Within GW (G0W0@HSE06), SiCl4 in I-43m, No. 217 (at 0.5 GPa) is found to have a computed smallest direct gap of 10.18 eV.